Simulation summary

At the LDA level, the (100) surface plane of tetragonal BaCoAuP (barium cobalt gold phosphide) in P4/nmm, #129 (d_slab = 7.6 Å) shows a work function Φ of 3.55 eV.